Simulation summary

RbAgO2 (space group C2/c), selenium dopant on an oxygen site (Se_O), on 1 of 16 sublattice sites / r2SCAN+D4 (remark: doubtful: it includes the strain energy of another functional's geometry) / substitutional energy 1.1 eV
Sr5Zn2 (space group C2/c) / PBEsol / V/N 39 Å³/atom